First-principles data

crystal	symmetry	case	method	result
Y₂C₃N₆	C2/m	-3% biaxial strain parallel to (001)	LDA	energy relative to the unstrained cell 13.45 meV/atom; mean in-plane stress, positive in tension -6.255 GPa
wurtzite-stannite Cu₂ZnSiS₄	-	+1.5% biaxial strain parallel to (001)	PET-MAD-S 1.6 (machine-learned potential)	energy relative to the unstrained cell 3.966 meV/atom; mean in-plane stress, positive in tension 2.323 GPa
trigonal AgC2N3	P3121	+3% uniaxial strain along [1-100]	r²SCAN+D4	energy relative to the unstrained cell 0.452 meV/atom; uniaxial stress, positive in tension 0.346 GPa
Ir₂PtNi	I4̄m2	-0.75% biaxial strain parallel to (001)	PET-OMat-S (machine-learned potential)	energy relative to the unstrained cell 2.073 meV/atom; mean in-plane stress, positive in tension -3.246 GPa
SrZnO₂	R3̄m	(101̄0) biaxial strain, ε∥ = +2%, ε⊥ = 0	SevenNet-0 (machine-learned potential)	energy relative to the unstrained cell 6.886 meV/atom; mean in-plane stress, positive in tension 2.685 GPa
CsAlSeS	Ama2	+1% uniaxial strain along [001], other dimensions held	MACE-MPA-0 (machine-learned potential)	energy relative to the unstrained cell 0.142 meV/atom; uniaxial stress, positive in tension 0.126 GPa
NaScPb2O6	R3	-0.5% biaxial strain in the (10-10) plane	PBEsol	energy relative to the unstrained cell 0.359 meV/atom; mean in-plane stress, positive in tension -0.867 GPa
MgGaTlSe₂Te₂	C2	+4.5% shear, axes [001] and [010]	r²SCAN+SOC	energy relative to the unstrained cell 3.814 meV/atom; shear stress 0.880 GPa
HgZn3Se2Te2	R3m	+2% uniaxial strain along [1-100]	Stillinger-Weber (force field)	energy relative to the unstrained cell 2.172 meV/atom; uniaxial stress, positive in tension 1.277 GPa
inverse perovskite Ca₃SnO	-	-4.5% axial strain in the [111] direction	GAM	energy relative to the unstrained cell 18.25 meV/atom; uniaxial stress, positive in tension -5.428 GPa
FeSi	Pm-3m	-2% biaxial strain in the (111) plane	PET-MAD-S 1.6 (machine-learned potential)	energy relative to the unstrained cell 13.74 meV/atom; mean in-plane stress, positive in tension -11.34 GPa
chalcopyrite CdGeP2	I-42d	+1% biaxial strain in the (001) plane	r²SCAN	energy relative to the unstrained cell 1.347 meV/atom; mean in-plane stress, positive in tension 0.949 GPa